In2Ag2Ca in C2/m | r2SCAN | electric field gradient V_zz at In -10.7 ×10²¹ V/m² | In-site field-gradient asymmetry parameter 0.01 | abs(C_Q) for In 200 MHz | highest ν_NQR(In) 33.4 MHz
UGaCl5 in C2/c | r2SCAN+U | electric field gradient V_zz at Ga 1.52 ×10²¹ V/m² | Ga-site field-gradient asymmetry parameter 0.11 | abs(C_Q) for Ga 6.27 MHz | highest ν_NQR(Ga) 3.14 MHz
SnCaCs2Cl6 in Fm-3m | r2SCAN+rVV10 | electric field gradient V_zz at Cs 0.00 ×10²¹ V/m² | electric field gradient V_zz at Ca 0.00 ×10²¹ V/m² | electric field gradient V_zz at Sn 0.00 ×10²¹ V/m² | electric field gradient V_zz at Cl 5.76 ×10²¹ V/m² | Cl-site field-gradient asymmetry parameter 0.00 | abs(C_Q) for Cl 11.4 MHz
InCu2Dy2 in P4/mbm | r2SCAN | electric field gradient V_zz at Cu 4.76 ×10²¹ V/m² | Cu-site field-gradient asymmetry parameter 0.67 | abs(C_Q) for Cu 25.3 MHz | highest ν_NQR(Cu) 13.6 MHz | electric field gradient V_zz at In 9.92 ×10²¹ V/m² | In-site field-gradient asymmetry parameter 0.00
Cu2Co15La2 in R-3m | r2SCAN | electric field gradient V_zz at La 7.07 ×10²¹ V/m² | La-site field-gradient asymmetry parameter 0.00 | abs(C_Q) for La 35.2 MHz | highest ν_NQR(La) 7.55 MHz | electric field gradient V_zz at Cu 2.55 ×10²¹ V/m² | Cu-site field-gradient asymmetry parameter 0.00
NbMnS4 in C2/m | r2SCAN+rVV10 | electric field gradient V_zz at Mn 2.26 ×10²¹ V/m² | Mn-site field-gradient asymmetry parameter 0.11 | abs(C_Q) for Mn 18.1 MHz | highest ν_NQR(Mn) 5.41 MHz | electric field gradient V_zz at Nb 5.79 ×10²¹ V/m² | Nb-site field-gradient asymmetry parameter 0.29
Co2FeV in P4/mmm | r2SCAN | electric field gradient V_zz at V 0.81 ×10²¹ V/m² | V-site field-gradient asymmetry parameter 0.00 | abs(C_Q) for V 1.02 MHz | highest ν_NQR(V) 0.218 MHz | electric field gradient V_zz at Fe -0.10 ×10²¹ V/m² | Fe-site field-gradient asymmetry parameter 0.00
Al4FeSr in Pmma | r2SCAN | electric field gradient V_zz at Sr -3.43 ×10²¹ V/m² | Sr-site field-gradient asymmetry parameter 0.78 | abs(C_Q) for Sr 25.3 MHz | highest ν_NQR(Sr) 4.00 MHz | electric field gradient V_zz at Fe -4.43 ×10²¹ V/m² | Fe-site field-gradient asymmetry parameter 0.10
Mn2Rh6B in Fm-3m | r2SCAN | electric field gradient V_zz at Mn -0.64 ×10²¹ V/m² | Mn-site field-gradient asymmetry parameter 0.00 | abs(C_Q) for Mn 5.08 MHz | highest ν_NQR(Mn) 1.52 MHz | electric field gradient V_zz at Rh -2.65 ×10²¹ V/m² | Rh-site field-gradient asymmetry parameter 0.00
NbRhPdPt in I-4m2 | r2SCAN | electric field gradient V_zz at Pd -10.4 ×10²¹ V/m² | Pd-site field-gradient asymmetry parameter 0.00 | abs(C_Q) for Pd 165 MHz | highest ν_NQR(Pd) 49.6 MHz
Cu3Ni2Hf3 in P-62m | r2SCAN | electric field gradient V_zz at Hf 15.6 ×10²¹ V/m² | Hf-site field-gradient asymmetry parameter 0.45 | abs(C_Q) for Hf 1274 MHz | highest ν_NQR(Hf) 267 MHz | electric field gradient V_zz at Ni 6.01 ×10²¹ V/m² | Ni-site field-gradient asymmetry parameter 0.00
MgZnAl4 in Cmc21 | r2SCAN | electric field gradient V_zz at Mg -0.18 ×10²¹ V/m² | Mg-site field-gradient asymmetry parameter 0.68 | abs(C_Q) for Mg 0.853 MHz | highest ν_NQR(Mg) 0.238 MHz
GdScO3 in Imma | r2SCAN | electric field gradient V_zz at Gd -20.0 ×10²¹ V/m² | Gd-site field-gradient asymmetry parameter 0.63 | abs(C_Q) for Gd 616 MHz | highest ν_NQR(Gd) 328 MHz | electric field gradient V_zz at Sc -2.36 ×10²¹ V/m² | Sc-site field-gradient asymmetry parameter 0.99
RhNiSrAs2 in P4/nmm | r2SCAN | electric field gradient V_zz at Sr -0.62 ×10²¹ V/m² | Sr-site field-gradient asymmetry parameter 0.00 | abs(C_Q) for Sr 4.58 MHz | highest ν_NQR(Sr) 0.763 MHz | electric field gradient V_zz at Ni -1.15 ×10²¹ V/m² | Ni-site field-gradient asymmetry parameter 0.00
Au2Mg in Cmcm | r2SCAN | electric field gradient V_zz at Mg -0.18 ×10²¹ V/m² | Mg-site field-gradient asymmetry parameter 0.34 | abs(C_Q) for Mg 0.873 MHz | highest ν_NQR(Mg) 0.256 MHz
SrPtBi2 in Cmmm | r2SCAN+rVV10 | electric field gradient V_zz at Sr -3.77 ×10²¹ V/m² | Sr-site field-gradient asymmetry parameter 0.06 | abs(C_Q) for Sr 27.8 MHz | highest ν_NQR(Sr) 4.64 MHz | electric field gradient V_zz at Bi 53.9 ×10²¹ V/m² | Bi-site field-gradient asymmetry parameter 0.26
WCoBaO6 in C2 | r2SCAN+U | electric field gradient V_zz at Ba -9.93 ×10²¹ V/m² | Ba-site field-gradient asymmetry parameter 0.06 | abs(C_Q) for Ba 56.6 MHz | highest ν_NQR(Ba) 28.3 MHz | electric field gradient V_zz at Co -12.7 ×10²¹ V/m² | Co-site field-gradient asymmetry parameter 0.58
Sn2ZnAgCa in I-4m2 | r2SCAN | electric field gradient V_zz at Ca 0.74 ×10²¹ V/m² | Ca-site field-gradient asymmetry parameter 0.00 | abs(C_Q) for Ca 0.729 MHz | highest ν_NQR(Ca) 0.156 MHz | electric field gradient V_zz at Ag -3.75 ×10²¹ V/m² | Ag-site field-gradient asymmetry parameter 0.00
Ru7B3 in P63mc | r2SCAN | electric field gradient V_zz at B -0.54 ×10²¹ V/m² | B-site field-gradient asymmetry parameter 0.17 | abs(C_Q) for B 0.529 MHz | highest ν_NQR(B) 0.266 MHz
Rb3Ca2MgCl9 in P-3m1 | r2SCAN+rVV10 | electric field gradient V_zz at Ca -0.086 ×10²¹ V/m² | Ca-site field-gradient asymmetry parameter 0.00 | abs(C_Q) for Ca 0.085 MHz | highest ν_NQR(Ca) 0.018 MHz | electric field gradient V_zz at Mg 0.041 ×10²¹ V/m² | Mg-site field-gradient asymmetry parameter 0.00
ZnRhZrSc in P4mm | r2SCAN | electric field gradient V_zz at Sc -0.54 ×10²¹ V/m² | Sc-site field-gradient asymmetry parameter 0.00 | abs(C_Q) for Sc 2.89 MHz | highest ν_NQR(Sc) 0.619 MHz | electric field gradient V_zz at Zr 1.12 ×10²¹ V/m² | Zr-site field-gradient asymmetry parameter 0.00
V2UNa3S6 in C2/m | r2SCAN | electric field gradient V_zz at V -0.42 ×10²¹ V/m² | V-site field-gradient asymmetry parameter 0.05 | abs(C_Q) for V 0.523 MHz | highest ν_NQR(V) 0.112 MHz
Ir3MgSc2 in Cmmm | r2SCAN | electric field gradient V_zz at Sc 0.33 ×10²¹ V/m² | Sc-site field-gradient asymmetry parameter 0.46 | abs(C_Q) for Sc 1.78 MHz | highest ν_NQR(Sc) 0.374 MHz | electric field gradient V_zz at Mg -0.27 ×10²¹ V/m² | Mg-site field-gradient asymmetry parameter 0.18
Cr2GaTlO8 in P-3m1 | r2SCAN | electric field gradient V_zz at Cr -0.34 ×10²¹ V/m² | Cr-site field-gradient asymmetry parameter 0.00 | abs(C_Q) for Cr 1.24 MHz | highest ν_NQR(Cr) 0.622 MHz
Sr2PtZn in Amm2 | r2SCAN | electric field gradient V_zz at Zn 5.65 ×10²¹ V/m² | Zn-site field-gradient asymmetry parameter 0.98 | abs(C_Q) for Zn 16.7 MHz | highest ν_NQR(Zn) 4.42 MHz
Ag2La5C2 in Pbam | r2SCAN | electric field gradient V_zz at Ag 9.38 ×10²¹ V/m² | Ag-site field-gradient asymmetry parameter 0.70 | electric field gradient V_zz at C -2.79 ×10²¹ V/m² | C-site field-gradient asymmetry parameter 0.45
Zn2AuBaP in I4mm | r2SCAN | electric field gradient V_zz at Ba 6.84 ×10²¹ V/m² | Ba-site field-gradient asymmetry parameter 0.00 | abs(C_Q) for Ba 39.0 MHz | highest ν_NQR(Ba) 19.5 MHz | electric field gradient V_zz at Zn 2.73 ×10²¹ V/m² | Zn-site field-gradient asymmetry parameter 0.33
W2GdRbO8 in C2/c | r2SCAN | electric field gradient V_zz at Rb 1.71 ×10²¹ V/m² | Rb-site field-gradient asymmetry parameter 0.49 | abs(C_Q) for Rb 5.53 MHz | highest ν_NQR(Rb) 2.87 MHz | electric field gradient V_zz at Gd 12.3 ×10²¹ V/m² | Gd-site field-gradient asymmetry parameter 0.48
PbHCl3 in P-1 | r2SCAN+rVV10 | electric field gradient V_zz at Pb -12.0 ×10²¹ V/m² | Pb-site field-gradient asymmetry parameter 0.70 | electric field gradient V_zz at H 1.75 ×10²¹ V/m² | H-site field-gradient asymmetry parameter 0.02 | abs(C_Q) for H 0.121 MHz | highest ν_NQR(H) 0.091 MHz
Pd2Sc2Y in P4/mbm | r2SCAN | electric field gradient V_zz at Pd -8.34 ×10²¹ V/m² | Pd-site field-gradient asymmetry parameter 0.90 | abs(C_Q) for Pd 133 MHz | highest ν_NQR(Pd) 35.8 MHz
V3MoMn2 in P4/mmm | r2SCAN | electric field gradient V_zz at Mo 5.69 ×10²¹ V/m² | Mo-site field-gradient asymmetry parameter 0.00 | abs(C_Q) for Mo 3.02 MHz | highest ν_NQR(Mo) 0.907 MHz | electric field gradient V_zz at Mn -1.64 ×10²¹ V/m² | Mn-site field-gradient asymmetry parameter 0.00
Al2VTi3C2 in P3m1 | r2SCAN | electric field gradient V_zz at V -0.73 ×10²¹ V/m² | V-site field-gradient asymmetry parameter 0.00 | abs(C_Q) for V 0.917 MHz | highest ν_NQR(V) 0.196 MHz